When HfZrTi2Cr8 (space group P3m1, #156) is calculated with GGA-PBEsol, the average DOS within approximately ±0.4 eV of the Fermi level is 0.866 states/eV per atom.

When a sheet of CuF2 (on the lattice of AgF2) is calculated with GGA-PBEsol (remark: doubtful), the average DOS within approximately ±0.4 eV of the Fermi level is 0.270 states/eV per atom and the spin polarization around the Fermi energy is -34.60 %.

When SnSi11 (space group C222, #21) (ε_biax = +1.6% in the (001) plane) is calculated with AM05, the average DOS within approximately ±0.4 eV of the Fermi level is 0.369 states/eV per atom.

When Hf3Ta2Ga3 (space group P63/mcm) is calculated with GGA-PBE, the average DOS within approximately ±0.4 eV of the Fermi level is 0.486 states/eV per atom.

When TiHf2NbO8 (space group P2, #3) ([010] axis strained uniaxially by +0.75%) is calculated with vdW-DF-cx (remark: doubtful: the average over energy may be far from the value at the Fermi level itself, and can even change the other way), the average DOS within approximately ±0.4 eV of the Fermi level is 0.330 states/eV per atom and the spin polarization around the Fermi energy is 50.75 %.

When TaNb3Co8 (space group P3m1, #156) (FM ordering) is calculated with r²SCAN, the average DOS within approximately ±0.4 eV of the Fermi level is 1.317 states/eV per atom, the spin polarization around the Fermi energy is -12.32 % and the highest spin magnetic moment among all atomic sites is 1.465 μ_B.

When CoPdNi2Si8 (space group Cm, #8) (ε_biax = +1.6% in the (001) plane) is calculated with GGA-PBEsol, the average DOS within approximately ±0.4 eV of the Fermi level is 0.227 states/eV per atom, the E_strain is 3.981 meV/atom and the average in-plane stress (σxx + σyy)/2 (tensile > 0) is 3.114 GPa.

We ran GGA-PBE on ScNb3Al12 (space group P4mm, #99) (keeping the ScHf3Al12 lattice) and found that its average DOS within approximately ±0.4 eV of the Fermi level is 0.370 states/eV per atom.